DFT results

[r2SCAN ΔSCF on r2SCAN+rVV10 geometries] bare cubic TaN(100), distorted, F atom (in F6Mo; bonded to Mo, and to Ta of the surface; one of 4 alike) of reacted MoF6 (split into F5Mo (on N and Ta) and F (on Ta)), coverage 0.65 per nm² (remark: its lab check passed, but had no case like this; the thin slab distorts; the surface is metastable, as it has a lower form; the slab is probably too thin, so it may be 0.4 eV off; other products may be lower): F 1s core-level binding energy (CLBE, Fermi-level reference, aligned to one measured peak) = 684.74 eV
[r2SCAN ΔSCF on r2SCAN+rVV10 geometries] bare NiAl (110) substrate, F atom (bonded to Si; one of 2 alike) of intact adsorbed SiF2, areal coverage of 1.08 per square nanometer (remark: its lab check passed, but had no case like this): F 1s core-level binding energy (CLBE, Fermi-level reference, aligned to one measured peak) = 685.50 eV
[PBEsol ΔSCF on r2SCAN+rVV10 geometries] Mo(110), with half a layer of O in threefold hollows (2×1), F atom (in F4Mo; bonded to Mo, and to Mo of the surface) of reacted MoF6 (split into F4Mo (on Mo and O) and 2 × F (on Mo)), coverage 0.89 per nm² (remark: its lab check passed, but had no case like this; other products may be lower): F 1s core-level binding energy (CLBE, Fermi-level reference, aligned to one measured peak) = 684.22 eV
[PBEsol ΔSCF on r2SCAN+rVV10 geometries] bare RuAl (110) substrate, F atom (bonded to C; one of 2 alike) of intact adsorbed CF3, areal coverage of 1.00 per square nanometer (remark: its lab check passed, but had no case like this; at best metastable, as a reacted form is lower): F 1s core-level binding energy (CLBE, Fermi-level reference, aligned to one measured peak) = 686.09 eV
[HSE06 ΔSCF on r2SCAN+rVV10 geometries] bare α-Al2O3 (0001) substrate, F atom (bonded to W, and to Al of the surface; F-W 2.22 Å, F-surface Al 1.75 Å) of intact adsorbed WF6, areal coverage of 0.73 per square nanometer (remark: its lab check passed, but had no case like this; partly dissociated, with a bond stretched by over 18%; at best metastable, as a reacted form is lower; a bond of the surface opens): F 1s BE (vs. E_vac of the adsorbate-free surface, one-point calibration to experiment) = 691.24 eV
[HSE06 ΔSCF on r2SCAN+rVV10 geometries] fluorinated bixbyite Y2O3(111) with a bridging fluorine density of 3.1 × 10¹⁴ cm⁻², surface F atom (bonded to 3 Y; level with the surface's top heavy atom) (remark: its lab check passed, but had no case like this): F 1s binding energy (referenced to the vacuum level, calibrated to one measured line) = 688.96 eV
[HSE06 ΔSCF on r2SCAN+rVV10 geometries] β-Si3N4(0001) with 6.0 F and 6.0 NH per nm², surface F atom (bonded to Al of the adsorbate; 1.8 Å above the adsorbate-free surface's top heavy atom) beside reacted AlMe2(OiPr) (split into C4H10AlFO (with F from the slab, on F) and CH3 (on Si)), areal coverage of 0.67 per square nanometer (remark: its lab check passed, but had no case like this; other products may be lower): F 1s BE (vs. E_vac of the adsorbate-free surface, one-point calibration to experiment) = 690.15 eV
[PBEsol ΔSCF on r2SCAN+rVV10 geometries] bare Si(100), with buckled dimers (p(2×2)), F atom (bonded to Ta; F-Ta 1.88 Å; one of 3 alike) of intact adsorbed TaF5, coverage 0.85 per nm² (remark: its lab check passed, but had no case like this; partly dissociated, with a bond stretched by over 18%; less sure, as electrons probably drifted into a level that the hole pulls down): F 1s BE (vs. E_vac of the adsorbate-free surface, one-point calibration to experiment) = 690.53 eV
[r2SCAN ΔSCF on r2SCAN+rVV10 geometries] bare CoSi2(111), ending in a Si-Co-Si trilayer, F atom (bonded to Si of the surface) of reacted hexafluorobutadiene (split into C4F5 (on Co and Si) and F (on Si)), coverage 0.91 per nm² (remark: its lab check passed, but had no case like this; other products may be lower): F 1s core-level binding energy (CLBE, Fermi-level reference, aligned to one measured peak) = 684.50 eV
[r2SCAN ΔSCF on r2SCAN+rVV10 geometries] clean (111) surface of rhodium, F atom (in F3S; bonded to S; one of 3 alike) of reacted SF6 (split into F3S (on Rh) and 3 × F (on Rh)), areal coverage of 1.01 per square nanometer (remark: its lab check passed, but had no case like this; other products may be lower): F 1s core-level binding energy (CLBE, Fermi-level reference, aligned to one measured peak) = 685.98 eV
[r2SCAN ΔSCF on r2SCAN+rVV10 geometries] amorphous SiO2 bearing 4.1 OH groups per square nanometer, F atom (in BF2; bonded to B; one of 2 alike) of reacted BF3 (split into BF2 (on O) and F (on Si)), areal coverage of 0.69 per square nanometer (remark: its lab check passed, but had no case like this; one small patch, and a learned potential made the glass; the surface is metastable, as it has a lower form; other products may be lower): F 1s BE (vs. E_vac of the adsorbate-free surface, one-point calibration to experiment) = 693.15 eV
[RPBE ΔSCF on r2SCAN+rVV10 geometries] bare Ru(0001), F atom (bonded to 3 Ru of the surface; one of 3 alike) of the adsorbed product of the step WF4* → WF3* + F* (earlier: WF6 dissociates at its bond to F, then the fragment gives F to the face), coverage 0.99 per nm² (remark: its lab check passed, but had no case like this; the product may have lower forms): F 1s core-level binding energy (CLBE, Fermi-level reference, aligned to one measured peak) = 683.19 eV